Calculated properties

Calculations on an Y-on-Ba substitution in Ba$_3$N (P6$_3$/mcm) (sublattice concentration 1/18) with AM05 (remark: doubtful: it includes the strain energy of another functional's geometry) yield a substitution energy E$_{sub}$ of -0.28 eV.
Calculations on a Te-on-Sb substitution in CuAu-I-type Ga$_2$AsSb (sublattice concentration 1/8) with r2SCAN meta-GGA (remark: doubtful) yield a substitution energy E$_{sub}$ of 0.36 eV.
Calculations on Si substituting for P (site 2 of 4) in GaAl4P4As (Cm) (1 in 12) with DFT-LDA (remark: doubtful: it includes the strain energy of another functional's geometry) yield a substitution energy E$_{sub}$ of 2.62 eV.
Calculations on a B-on-Ge substitution (4-fold site) in Ge$_5$SiN$_8$ (R$\bar{3}$m) (sublattice concentration 1/10) with MACE-MPA-0 (machine-learned potential) yield a substitution energy E$_{sub}$ of 0.71 eV.
Calculations on N substituting for S (next to 3 Nb) in NbSnS2Se2 (P3m1) (1 in 8) with PET-MAD-S 1.6 (machine-learned potential) (remark: doubtful: it includes the strain energy of another functional's geometry) yield a substitution energy E$_{sub}$ of 0.56 eV.
With TPSS, we obtain for a Zr-on-Ce substitution in ceria (cerium(IV) oxide) (Fm$\bar{3}$m) (sublattice concentration 1/8) (remark: doubtful: it includes the strain energy of another functional's geometry) a substitution energy E$_{sub}$ of 0.54 eV.
Calculations on a N-on-C substitution in MoTiC (P3m1) (sublattice concentration 1/9) with DFT (PBE) yield a substitution energy E$_{sub}$ of -1.27 eV.
With PBE+D3(BJ), we obtain for an Al-on-Sn substitution in kesterite copper zinc tin selenide (I$\bar{4}$) (sublattice concentration 1/4) (remark: doubtful: it includes the strain energy of another functional's geometry) a substitution energy E$_{sub}$ of -1.12 eV.
Calculations on a Hf-on-Zr substitution in NbZrO$_4$ (P$\bar{4}$m2) (sublattice concentration 1/4) with PET-OMat-S (machine-learned potential) yield a substitution energy E$_{sub}$ of -0.25 eV.
Calculations on a Ti-on-Ta substitution in Nb$_3$Ta$_2$N$_5$ (P$\bar{6}$m2) (sublattice concentration 1/8) with r2SCAN meta-GGA yield a substitution energy E$_{sub}$ of -0.46 eV.
With DFT (PBE), we obtain for an Au-on-Ag substitution in AlAg$_2$Mg (Fm$\bar{3}$m) (sublattice concentration 1/16) a substitution energy E$_{sub}$ of -0.70 eV.
Calculations on Cd substituting for Ga (Cd_Ga) in orthorhombic In2AlGaAsSb3 (Amm2) (1 out of 4) with PET-OMAD-S (machine-learned potential) yield a substitution energy E$_{sub}$ of 0.27 eV.
Calculations on a Ge-on-Al substitution (6-fold site) in Al$_2$Ga$_2$SiO$_8$ (Cm) (sublattice concentration 1/4) with MACE-MPA-0 (machine-learned potential) yield a substitution energy E$_{sub}$ of 4.36 eV.
Calculations on a Bi-on-Ge substitution in pyrochlore yttrium digermanate (Fd$\bar{3}$m) (sublattice concentration 1/8) with DFT (PBE) yield a substitution energy E$_{sub}$ of 3.53 eV.
Calculations on an Al-on-In substitution (site 2 of 2) in Ga$_2$InN$_3$ (R3) (sublattice concentration 1/4) with DFT (PBE) yield a substitution energy E$_{sub}$ of -3.26 eV.
Calculations on a Ge-on-Bi substitution (6-fold site) in FeBi$_2$LaO$_6$ (R3) (sublattice concentration 1/6) with r2SCAN meta-GGA (remark: doubtful: it includes the strain energy of another functional's geometry) yield a substitution energy E$_{sub}$ of 0.50 eV.
Calculations on a Sn-on-In substitution (site 2 of 5) in Al$_3$In$_5$P$_4$As$_4$ (P1) (sublattice concentration 1/10) with DFT (PBE) (remark: doubtful: it includes the strain energy of another functional's geometry) yield a substitution energy E$_{sub}$ of 0.94 eV.
Calculations on a Hg-on-In substitution in InCu$_2$LaO$_4$ (P$\bar{1}$) (sublattice concentration 1/4) with AM05 (remark: doubtful: it includes the strain energy of another functional's geometry) yield a substitution energy E$_{sub}$ of 2.80 eV.
Calculations on a B-on-C substitution (site 1 of 2) in MoHfC (P31m) (sublattice concentration 1/9) with DFT (PBEsol) yield a substitution energy E$_{sub}$ of 0.74 eV.
With DFT (PBEsol), we obtain for an O-on-As substitution (site 4 of 4) in Al$_3$BAs$_4$ (P3m1) (sublattice concentration 1/16) (remark: doubtful) a substitution energy E$_{sub}$ of -2.06 eV.
Calculations on a Fe-on-Mo substitution in a sheet of molybdenum(IV) sulfide (sublattice concentration 1/12) with PET-OMat-S (machine-learned potential) yield a substitution energy E$_{sub}$ of 2.50 eV.
Calculations on a magnesium dopant on an aluminum site (Mg_Al) in rhombohedral indium gallium aluminum oxide (In2GaAlO6) (#146) (1 out of 4) with DFT (PBE) yield a substitution energy E$_{sub}$ of 2.80 eV.
Calculations on a Cl-on-Se substitution (site 4 of 7) in Al$_8$Se$_7$S (P3m1) (sublattice concentration 1/28) with PBE+D3 (remark: doubtful: it includes the strain energy of another functional's geometry) yield a substitution energy E$_{sub}$ of 0.51 eV.
Calculations on a Nb-on-Zr substitution in PtZrS$_4$ (P3m1) (sublattice concentration 1/4) with PET-OMat-S+D3(BJ) (machine-learned potential) yield a substitution energy E$_{sub}$ of 1.91 eV.
Calculations on an Au-on-Zn substitution in zinc-blende ZnSe (F$\bar{4}$3m) (sublattice concentration 1/16) with MACE-MPA-0 (machine-learned potential) yield a substitution energy E$_{sub}$ of 1.84 eV.
With DFT (PBEsol), we obtain for a N-on-P substitution (next to 3 Al and 1 In) in Al$_3$In$_5$P$_2$Sb$_6$ (Pm) (sublattice concentration 1/4) a substitution energy E$_{sub}$ of 0.81 eV.
With AM05, we obtain for Cl substituting for O (site 2 of 4) in K3Ta2NbO9 (P4/mmm) (1 in 36) (remark: doubtful: it includes the strain energy of another functional's geometry) a substitution energy E$_{sub}$ of 3.03 eV.
Calculations on a N-on-C substitution (site 1 of 2) in Si$_3$CGe$_2$ (Cm) (sublattice concentration 1/6) with PET-MAD-S 1.6 (machine-learned potential) yield a substitution energy E$_{sub}$ of -1.09 eV.
Calculations on a vanadium-on-W substitution in MoWS$_4$ (P$\bar{6}$m2) (sublattice concentration 1/4) with vdW-DF-C09 (remark: doubtful: it includes the strain energy of another functional's geometry) yield a substitution energy E$_{sub}$ of -0.27 eV.
With PET-OMat-S (machine-learned potential), we obtain for a Sc-on-Lu substitution in In$_3$Lu (Pm$\bar{3}$m) (sublattice concentration 1/8) a substitution energy E$_{sub}$ of 0.13 eV.
Calculations on Pb substituting for Ti (Pb_Ti) in rhombohedral TiAlO3 (R-3) (1 out of 8) with optB88-vdW (remark: doubtful: it includes the strain energy of another functional's geometry) yield a substitution energy E$_{sub}$ of 5.73 eV.
With MACE-MPA-0+D3(BJ) (machine-learned potential), we obtain for an O-on-N substitution (next to 3 Al and 3 Y) in Al$_2$ScYN$_4$ (R$\bar{3}$m) (sublattice concentration 1/16) a substitution energy E$_{sub}$ of -2.83 eV.